AsP2SeY4 in No. 10, biaxial ε_∥ = +0.75%, (001) plane by r²SCAN -> wavenumber of the lowest-lying optical phonon at the Brillouin zone centre (negative if imaginary) 103.8 cm-1